Simulation summary

formula	symmetry	system	functional	density of electronic states g(E) within roughly 0.2 eV on either side of the Fermi level [states/eV per atom]
ZrNi₂Al₅	I4/mmm	(100) surface plane, 4.0 Å thick layer	r2SCAN+SOC	0.792
Y₄CuZn₂Ga	R3̄m	(112̄0) surface plane, 4.9 Å thick layer	r²SCAN	1.119